Compound & Case & Theory & Remark & Log10 of the uptake rate on W(110) over that on Si3N4 (150 °C) & Log10 of the uptake rate on W(110) over that on Si3N4 (250 °C) & Log10 of the uptake rate on W(110) over that on Si3N4 (350 °C) \\
\hline
clean W(110) vs. a-Si3N4, σ(NH2) = 4.3 nm⁻², σ(NH) = 4.3 nm⁻² & initial uptake of tetrakis(dimethylamido)molybdenum after the inhibitor acetylacetone (enol) (100 Pa; a layer with a one-molecule gap in each cell wherever it stays), precursor partial pressure 10 Pa & transition-state theory on optB88-vdW//r2SCAN+rVV10 (no better than guessing on published processes) & r2SCAN+rVV10 missed its lab check on sticking probabilities; first steps on ideal surfaces, not a film's selectivity; one patch of a glass that a learned potential made; the reference surface relaxed to a lower form; the slab has a lower form; this approach missed its lab check on selectivity; uptake on W(110) may be too high & 32.5 & 25.6 & 21.0 \\